First-principles data

[r²SCAN] Ti2VO5 (space group C2/c): bulk modulus = 197 GPa, shear modulus = 88 GPa, Young's modulus = 230 GPa
[r2SCAN+rVV10] (S8)3(AsI3) (space group R3m): density = 2.68 g/cm³, energy above competing phases = 0 meV/atom, cohesive energy = 2.91 eV/atom
[r²SCAN] SrMnN2 (space group Pbca): bulk modulus = 100 GPa
[HSE] ordered Cd0.5Zn0.5S (space group P-4m2): net magnetic moment = 0.00 μB/atom
[r2SCAN+rVV10] ZrAsS (101) surface (space group P4/nmm): surface energy = 0.86 J/m2
[HSE] Bi2Mg4O9 (space group P-3c1): net magnetic moment = 0.00 μB/atom
[r²SCAN] BaAu2Cd5 (space group Immm): shear modulus = 18 GPa, Young's modulus = 48 GPa
[r2SCAN+rVV10] CdAsP (space group Pna21): net magnetic moment = 0.00 μB/atom